Simulation summary

formula & case & method & remark & bond dissociation energy at 0 K [eV] \\
\hline
gas-phase dissociation BMe2(Me-amd) → BMe(Me-amd) + CH3 & Me-amd: N,N'-dimethylacetamidinato & CCSD(T)//ωB97X-D3(BJ) & not checked against measurements & 3.45 \\
gas-phase GeCl$_3$(NCO) fragmenting into GeCl$_2$(NCO) and atomic chlorine & - & CCSD(T)//ωB97X-D3(BJ) & not checked against measurements & 3.92 \\
gas-phase dissociation AsMe2(OiPr) → AsMe(OiPr) + CH3 & - & B2GP-PLYP-D3(BJ)//ωB97X-D3(BJ) & not checked against measurements & 2.60 \\
gas-phase dissociation NbHEt4 → NbEt4 + H & - & ωB97M-V//ωB97X-D3(BJ) & not checked against measurements & 2.27 \\
gas-phase dissociation SbCl3(NMe3) → SbCl2(NMe3) + Cl & - & B2GP-PLYP-D3(BJ)//ωB97X-D3(BJ) & not checked against measurements & 3.47 \\
gas-phase dissociation NiCl2(tmeda) → NiCl(tmeda) + Cl & tmeda: tetramethylethylenediamine & r2SCAN-D4//ωB97X-D3(BJ) & not checked against measurements & 3.81 \\
reaction Y(NCO)3(g) → Y(NCO)2(g) + NCO(g) & - & ωB97M-V//ωB97X-D3(BJ) & not checked against measurements & 5.32 \\
the gas-phase dissociation AsH(NEt2)2 → As(NEt2)2 + H & - & ωB97M-V//ωB97X-D3(BJ) & not checked against measurements & 2.82 \\
gas-phase dissociation In(MeCp)Me → In(MeCp) + CH3 & - & CCSD(T)//ωB97X-D3(BJ) & not checked against measurements & 0.18 \\
the gas-phase dissociation Zr(OMe)4(NCMe) → Zr(OMe)4 + MeCN & NCMe: acetonitrile & r2SCAN-D4//ωB97X-D3(BJ) & not checked against measurements & 0.31 \\
gas-phase dissociation WCl5(NHtBu) → WCl4(NHtBu) + Cl & - & PBE0-D3(BJ)//ωB97X-D3(BJ) & not checked against measurements & 2.01 \\
gas-phase dissociation SbCl2(NEt2) → SbCl(NEt2) + Cl & - & ωB97M-V//ωB97X-D3(BJ) & not checked against measurements & 3.48 \\